r²SCAN run on Ba2Pt4AuSn3 in P-4m2 finished: closest Pt–Sn contact distance = 2.66 Å, closest Pt–Au contact distance = 2.75 Å, closest Ba–Au contact distance = 3.53 Å